[HSE06] orthorhombic magnesium germanium nitride [Pna2₁], Be_Ge, 1 out of 8 (remark: doubtful: it includes the strain energy of another functional's geometry): substitution energy E_sub = 3.50 eV
[r2SCAN] AlB2-type HfB2 [P6/mmm], Nb substituting for Hf, 1 in 8: density of electronic states g(E) within roughly 0.4 eV on either side of the Fermi level = 0.137 states/eV per atom
[SevenNet-0 (machine-learned potential)] GaIn₂ScO₆ [R3]: polycrystalline shear modulus in the Voigt-Reuss-Hill approximation = 58.98 GPa, Young's modulus (Voigt–Reuss–Hill average) = 157.9 GPa, C11 = 267.4 GPa, C12 = 147.2 GPa, C13 = 111.3 GPa, C33 = 212.6 GPa
[HSE06] In₂BiAg₂Au₃ [Fmmm]: density of electronic states g(E) within roughly 0.4 eV on either side of the Fermi level = 0.270 states/eV per atom
[HSE06] (112̄0)-oriented ZnLaAsN surface [P6₃mc], 8.0-Å-thick slab: density of electronic states g(E) within roughly 0.2 eV on either side of the Fermi level = 0.440 states/eV per atom
[HISS] Sc2In3 [P4/m]: calculated band gap = 0.00 eV
[PET-OMAD-S (machine-learned potential)] (110)-oriented PdPtZrMg surface [F4̄3m], 9.2-Å-thick slab: surface energy per unit area = 1.35 J/m^2
[optB86b-vdW] AgNiCaGe [P4/nmm]: density of electronic states g(E) within roughly 0.2 eV on either side of the Fermi level = 0.627 states/eV per atom
[r2SCAN] CoNi6Cu [P4/mmm], Pd substituting for Ni (next to 4 Co and 8 Ni), 1 in 24: density of electronic states g(E) within roughly 0.4 eV on either side of the Fermi level = 1.004 states/eV per atom, spin polarization P close to the Fermi level = -70.84 %, net spin magnetization integrated over the cell = 23.47 μB, maximum site-projected spin moment = 2.099 μB
[HSE06] sodium tetrafluoroaluminate [P2₁/m], Ga_Al, 1 out of 4: calculated widest band gap in the vicinity of the Fermi level = 8.318 eV, calculated E_gap (HOMO-LUMO) = 8.318 eV
[optB88-vdW] Al₅Ga₂PAs₆ [Cm], neutral Ga_Al (site 5 of 5), 28-atom cell, μi = μi(pure element) (remark: doubtful: it includes the strain energy of another functional's geometry): ΔEf = 0.60 eV
[PET-MAD-S 1.6 (machine-learned potential)] (010)-oriented Cu₄Ru₂La₃ surface [C2/m], 4.2-Å-thick slab: surface energy per unit area = 1.04 J/m^2
[PBEsol+DMFT] PbPdF4 [I4/mcm], Fe substituting for Pd, 1 in 4: largest screened d-shell local moment in the paramagnetic phase = 3.904 μB, max. instantaneous d moment = 3.917 μB
[r2SCAN] (001)-oriented wolframite-type indium vanadate surface, 7.4-Å-thick slab: electron affinity χ = 4.84 eV
[SOGGA] Sr3Au2Sn [P4/mmm], (101) surface, 14.4 Å film: calculated band gap = 0.00 eV
[HISS] rhombohedral bismuth [R3̄m], As_Bi, 1 out of 32 (remark: doubtful): density of electronic states g(E) within roughly 0.4 eV on either side of the Fermi level = 0.091 states/eV per atom
[HSE06] YbRh6P4 [P3], S substituting for P (9-fold site), 1 in 12: substitution energy E_sub = 2.06 eV
[PBEsol] Ag₃CuLi₄Sr₄O₈ [Pm]: hole effective mass (harmonic mean over directions) = 1.026 m_e
[HISS] Rh₄IrNb₅ [P4/mmm]: density of electronic states g(E) within roughly 0.2 eV on either side of the Fermi level = 0.674 states/eV per atom
[LDA] (0001)-oriented Pd₃V surface [P6₃/mmc], 8.8-Å-thick slab: density of electronic states g(E) within roughly 0.2 eV on either side of the Fermi level = 0.905 states/eV per atom, spin polarization P close to the Fermi level = 56.08 %, maximum site-projected spin moment = 1.706 μB
[LDA] Sc3SiTe2 [C2/m], (010) surface, 6.0 Å film: density of electronic states g(E) within roughly 0.2 eV on either side of the Fermi level = 0.656 states/eV per atom
[r2SCAN+rVV10] ReGaSi [P4/nmm], (110) surface, 6.7 Å film (remark: doubtful: it includes the strain energy of another functional's geometry): surface energy per unit area = 2.40 J/m^2
[r2SCAN] SnPtRh₂ [P4/mmm]: density of electronic states g(E) within roughly 0.4 eV on either side of the Fermi level = 0.764 states/eV per atom
[LDA] (100)-oriented GaB₂As₂Sb surface [Imm2], 3.5-Å-thick slab: calculated band gap = 1.20 eV
[GFN1-xTB (tight binding)] Ge₂Si₅C₅ [P3m1]: density of electronic states g(E) within roughly 0.4 eV on either side of the Fermi level = 0.097 states/eV per atom
[r2SCAN] BaAgSF [P4/nmm], Se substituting for S, 1 in 8: lattice parameter a = 4.260 Å, c-axis lattice parameter = 9.378 Å, average bond length at the dopant site (4 nearest neighbors) = 2.759 Å, lattice volume change on a per-atom basis = 0.826 %
[MS2] Mg2LaAs2 [P-3m1], Sr substituting for La, 1 in 9: density of electronic states g(E) within roughly 0.4 eV on either side of the Fermi level = 0.320 states/eV per atom
[HSEsol] (101̄0)-oriented ZrGe₂O₆ surface [P3̄1m], 12.7-Å-thick slab: calculated lowest direct band-gap energy E_dir = 4.642 eV
[HSE06] PdPt2NiGe2 [P3m1] (remark: doubtful: it includes the strain energy of another functional's geometry): E_form = -0.49 eV/atom
[PET-OMat-S (machine-learned potential)] PtPd4Cu4 [I4/mmm], (110) surface, 11.4 Å film: surface energy per unit area = 1.48 J/m^2
[PBEsol] (100)-oriented IrFe₇ surface [I4/mmm], 4.0-Å-thick slab: density of electronic states g(E) within roughly 0.2 eV on either side of the Fermi level = 1.163 states/eV per atom, spin polarization P close to the Fermi level = -26.18 %, maximum site-projected spin moment = 2.797 μB
[HSE12s] BaPdGe2 [R-3m], (10-10) surface, 12.4 Å film (remark: doubtful: it includes the strain energy of another functional's geometry): surface energy per unit area = 0.81 J/m^2